First-principles data

We ran MACE-MPA-0 (machine-learned potential) on hexagonal Sc$_3$P$_2$Bi [P6$_3$/mmc, no. 194] and found that its V/N is 21.2 Å³ per atom. We ran PET-OMat-S (machine-learned potential) on trigonal Ga$_2$NiRu$_3$ [P-3m1, no. 164] and found that its V/N is 13.4 Å³ per atom. When cubic Co$_3$Al [Pm-3m, no. 221] is calculated with SCAN, the V/N is 11.5 Å³ per atom. We ran PET-OMat-S (machine-learned potential) on TaNbO5 [Pm] (+2.4% biaxial strain in the (001) plane) and found that its V/N is 14.8 Å³ per atom. We ran r2SCAN meta-GGA on WHfSiGe3 [C2] and found that its V/N is 16.0 Å³ per atom. We ran WC on Co4Si [I4/m] (spins parallel) and found that its V/N is 10.4 Å³ per atom. We ran r2SCAN meta-GGA on hexagonal ZnMn$_6$Ge [P-6m2, no. 187] and found that its V/N is 14.6 Å³ per atom. When Zn3CdHg2S6 [P1] is calculated with MACE-MPA-0 (machine-learned potential), the V/N is 23.2 Å³ per atom.